CaPbSb2Br4 (space group P2_1/m) by r²SCAN+rVV10 (remark: or more) → maximum eigenvalue of the hole effective-mass tensor 50 m₀